DFT results

According to PBEsol, Hf3Nb2N5 in R-3m, no. 166 (+1% uniaxial deformation along [1-100]) has a near-Fermi-level density of states (DOS, window half-width ≈ 0.2 eV) of 0.355 states/eV per atom, an elastic strain energy of 1.256 meV atom⁻¹ and a uniaxial stress (tension positive) of 3.428 GPa. At the HSE06@PBE level, ordered Na0.25Li0.75H in Pmmm, no. 47 (under biaxial strain of +1.5% in the (100) plane, other dimensions fixed) shows a calculated energy band gap of 4.3 eV. At the SevenNet-l3i5 (machine-learned potential) level, SrCaRu2O6 in Imm2, no. 44 (+1% uniaxial deformation along [100]) shows an elastic strain energy of 0.564 meV atom⁻¹ and a uniaxial stress (tension positive) of 1.474 GPa. According to r2SCAN+D3(BJ), double perovskite Sr2MgMoO6 in I4/m, no. 87 has an E_form of -2.9 eV atom⁻¹. At the PBE+SOC level, wurtzite ZnS shows a calculated direct band gap of 2.295 eV. As measured, it has a band gap of 3.91 eV (2H, 2 K, gap at Gamma). According to revPBE, Mo3Ru3P2 in Pm, no. 6 has a calculated energy band gap of 0.0 eV. According to PBE, SiC in R-3m, no. 166 has a bulk modulus B0 of 192 GPa. In experiments on SiC (phase not stated), the bulk modulus is 224 GPa. According to r2SCAN+rVV10, ZnPb3O4 in P4mm (+0.5% uniaxial strain along [100]) has a calculated energy band gap of 1.8 eV. At the PBEsol level, ordered SnSe0.5Te0.5 in P4/mmm, no. 123 (ε_biax = +0.75% in the (100) plane) shows an elastic strain energy of 0.967 meV atom⁻¹ and an average of the two in-plane principal stresses (tension taken as positive) of 0.726 GPa. According to r2SCAN, AlBN2 in P3m1, no. 156 (pressurized to 5 GPa) has a direction-averaged hole mass mh (harmonic mean) of 0.864 m0. According to LDA, WTiS2Te2 in P-6m2, no. 187 has a near-Fermi-level density of states (DOS, window half-width ≈ 0.2 eV) of 0.630 states/eV per atom and a largest local magnetic moment (spin contribution) of 0.000 Bohr magnetons. According to AM05, Hf3TiGe4 in Cmmm has a near-Fermi-level density of states (DOS, window half-width ≈ 0.2 eV) of 0.280 states/eV per atom.